DFT results

Within transition-state theory on optB88-vdW//r2SCAN+rVV10, the reaction Cl* + BuSH → SBu* + HCl (BuSH = butanethiol) on α-cristobalite SiO2(101) slab terminated with chlorine at 4.9 atoms/nm² (at a gas pressure of 10 Pa, in a 1.63 nm² simulation cell) (remark: r2SCAN+rVV10 missed its lab check on sticking probabilities) is found to have a log10 of the net rate per site in s⁻¹ at 150 °C, ignoring competing reactions of -12.5, a log10 of the net rate per site in s⁻¹ at 250 °C, ignoring competing reactions of -10.3, a log10 of the net rate per site in s⁻¹ at 350 °C, ignoring competing reactions of -8.8 and a log10 of the net rate per site in s⁻¹ at 450 °C, ignoring competing reactions of -7.7.